At the DFT-LDA level, tetragonal WRuO4 (I4_1md) (remark: doubtful: the cell and its end members may not have kept one structure) shows an excess enthalpy over a mechanical mixture of P42/mnm RuO2 and P42/mnm WO2 of -115.8 meV per atom.